- ordered Si<sub>0.5</sub>Sn<sub>0.25</sub>Ge<sub>0.25</sub> in Cc, uniaxial [001] strain of +2%, laterally clamped: SevenNet-0 (machine-learned potential) total energy per atom referenced to zero strain 2.886 meV/atom, applied uniaxial stress (σ > 0 for tension) 1.829 GPa
- Ga<sub>2</sub>At<sub>3</sub> in I4<sub>1</sub>/amd, biaxially strained by +0.75% in the (110) plane: DFT (LDA) total energy per atom referenced to zero strain 0.424 meV/atom, half-trace of the in-plane stress tensor (compression negative) 0.242 GPa
- LaSbS<sub>2</sub>F<sub>2</sub> in Pmn2<sub>1</sub>, biaxially strained by +2.25% in the (001) plane: DFT (r2SCAN) total energy per atom referenced to zero strain 6.406 meV/atom, half-trace of the in-plane stress tensor (compression negative) 2.212 GPa
- chalcopyrite-type zinc tin diphosphide, uniaxially strained by +1.5% along [110]: DFT-PBEsol total energy per atom referenced to zero strain 1.645 meV/atom, applied uniaxial stress (σ > 0 for tension) 1.568 GPa
- YAlN2 in P3m1, -1.5% biaxial strain in the (10-10) plane: SCAN total energy per atom referenced to zero strain 4.524 meV/atom, half-trace of the in-plane stress tensor (compression negative) -3.355 GPa
- Na<sub>2</sub>LaBiTeS<sub>3</sub> in Pm, uniaxial [001] strain of +1%, laterally clamped: MACE-MPA-0+D3(BJ) (machine-learned potential) total energy per atom referenced to zero strain 0.595 meV/atom, applied uniaxial stress (σ > 0 for tension) 0.719 GPa
- 2H-SiC in P63mc, +1.5% biaxial strain in the (11-20) plane, other dimensions held: Tersoff (force field) total energy per atom referenced to zero strain 8.176 meV/atom, half-trace of the in-plane stress tensor (compression negative) 8.386 GPa
- GaB2P3 in P3m1, +1.6% biaxial strain in the (0001) plane: DFT-PBEsol total energy per atom referenced to zero strain 5.681 meV/atom, half-trace of the in-plane stress tensor (compression negative) 4.161 GPa
- Mg<sub>2</sub>ZnCdTe<sub>4</sub> in Pm, biaxially strained by -1.2% in the (001) plane: OFR2 total energy per atom referenced to zero strain 2.309 meV/atom, half-trace of the in-plane stress tensor (compression negative) -0.795 GPa
- VRhZn in P4/nmm, biaxially strained by -3% in the (001) plane: DFT-PBEsol total energy per atom referenced to zero strain 18.94 meV/atom, half-trace of the in-plane stress tensor (compression negative) -7.541 GPa
- CuAu-ordered CuInS2 in P-4m2, +3% biaxial strain in the (110) plane, other dimensions held: BEEF-vdW total energy per atom referenced to zero strain 14.32 meV/atom, half-trace of the in-plane stress tensor (compression negative) 3.329 GPa
- Cs<sub>2</sub>PbCl<sub>2</sub>At<sub>2</sub> in I4/mmm, uniaxially strained by +1% along [110]: DFT (r2SCAN) total energy per atom referenced to zero strain 0.321 meV/atom, applied uniaxial stress (σ > 0 for tension) 0.223 GPa
- Mg<sub>2</sub>HfZrN<sub>4</sub> in P2/m, biaxially strained by +2.4% in the (010) plane: DFT (r2SCAN) total energy per atom referenced to zero strain 17.33 meV/atom, half-trace of the in-plane stress tensor (compression negative) 10.08 GPa
- bct indium metal, biaxially strained by -1.5% in the (100) plane: PET-OMat-S (machine-learned potential) total energy per atom referenced to zero strain 2.973 meV/atom, half-trace of the in-plane stress tensor (compression negative) -1.146 GPa
- Cs2OsO2F4 in C2/m, +2.4% uniaxial strain along [001]: DFT (r2SCAN) total energy per atom referenced to zero strain 0.744 meV/atom, applied uniaxial stress (σ > 0 for tension) 0.518 GPa
- rock-salt strontium monoxide in Fm-3m, uniaxially strained by +2.25% along [001]: rigid-ion Morse (force field) total energy per atom referenced to zero strain 3.961 meV/atom, applied uniaxial stress (σ > 0 for tension) 3.164 GPa
- ordered Ge<sub>0.75</sub>Si<sub>0.25</sub> in R3m, biaxially strained by +1% in the (0001) plane: DFT (r2SCAN) total energy per atom referenced to zero strain 2.386 meV/atom, half-trace of the in-plane stress tensor (compression negative) 1.869 GPa
- ordered MgSe<sub>0.25</sub>Te<sub>0.75</sub> in I-42m, biaxially strained by -0.8% in the (001) plane: PET-OMat-S+D3(BJ) (machine-learned potential) total energy per atom referenced to zero strain 0.417 meV/atom, half-trace of the in-plane stress tensor (compression negative) -0.275 GPa
- chalcopyrite CGSe, +1% equibiaxial strain in (100), other strain components zero: DFT-PBEsol total energy per atom referenced to zero strain 2.021 meV/atom, half-trace of the in-plane stress tensor (compression negative) 1.473 GPa
- ordered InTe<sub>0.5</sub>S<sub>0.5</sub> in Pmn2<sub>1</sub>, uniaxially strained by +1% along [001]: DFT-PBEsol (remark: doubtful: it relaxed to a cell whose proportions differ from the given one's by over 8%) total energy per atom referenced to zero strain 0.639 meV/atom, applied uniaxial stress (σ > 0 for tension) 0.744 GPa
- ordered In<sub>1.5</sub>Al<sub>0.5</sub>S<sub>3</sub> in Cm, [100]–[010] shear strain: +2.4%: rVV10 (remark: doubtful: the cells may differ in a second way, such as a distortion that only some of them made, so their differences needn't come from the stated change) total energy per atom referenced to zero strain -0.479 meV/atom, tangential stress 0.415 GPa
- Ga<sub>9</sub>NAs<sub>8</sub> in P31m, biaxially strained by +0.8% in the (10-10) plane: DFT (r2SCAN) total energy per atom referenced to zero strain 1.311 meV/atom, half-trace of the in-plane stress tensor (compression negative) 1.287 GPa
- BaSr<sub>5</sub>Si<sub>2</sub>O<sub>10</sub> in Fmm2, biaxially strained by -1.2% in the (001) plane: rigid-ion Morse (force field) total energy per atom referenced to zero strain 1.916 meV/atom, half-trace of the in-plane stress tensor (compression negative) -1.668 GPa
- CdZn<sub>2</sub>S<sub>3</sub> in I-4m2, biaxially strained by +2.25% in the (001) plane: PET-OMAD-S (machine-learned potential) total energy per atom referenced to zero strain 4.717 meV/atom, half-trace of the in-plane stress tensor (compression negative) 1.593 GPa
- Cd<sub>2</sub>Zn<sub>3</sub>S<sub>2</sub>Se<sub>3</sub> in R3m, biaxially strained by +1% in the (11-20) plane: DFT (r2SCAN) total energy per atom referenced to zero strain 1.630 meV/atom, half-trace of the in-plane stress tensor (compression negative) 1.094 GPa
- ordered BaS<sub>0.2</sub>Se<sub>0.8</sub> in Immm, uniaxially strained by +1.6% along [010]: DFT (LDA) total energy per atom referenced to zero strain 2.797 meV/atom, applied uniaxial stress (σ > 0 for tension) 1.621 GPa
- cubic dicalcium stannide, uniaxially strained by +2% along [001]: PET-OMat-S+D3(BJ) (machine-learned potential) total energy per atom referenced to zero strain 2.548 meV/atom, applied uniaxial stress (σ > 0 for tension) 1.179 GPa
- perovskite KMgF3 in Pm-3m, +2.25% shear strain between [001] and [110]: OFR2 total energy per atom referenced to zero strain 0.961 meV/atom, tangential stress 1.102 GPa
- zinc-blende cadmium monosulfide in F-43m, uniaxially strained by -1% along [001]: DFT (LDA) total energy per atom referenced to zero strain 0.215 meV/atom, applied uniaxial stress (σ > 0 for tension) -0.279 GPa
- Hf2ZrS6 in Cm, +2% uniaxial strain along [100], other dimensions held: PET-OMAD-S (machine-learned potential) total energy per atom referenced to zero strain 3.574 meV/atom, applied uniaxial stress (σ > 0 for tension) 2.566 GPa
- SrLi2SiTe4 in I-42m, +2.4% biaxial strain in the (001) plane: DFT (r2SCAN) total energy per atom referenced to zero strain 4.935 meV/atom, half-trace of the in-plane stress tensor (compression negative) 1.070 GPa
- CrIr3 in Pm-3m, +1.5% biaxial strain in the (110) plane: PET-OMat-S (machine-learned potential) total energy per atom referenced to zero strain 12.96 meV/atom, half-trace of the in-plane stress tensor (compression negative) 9.629 GPa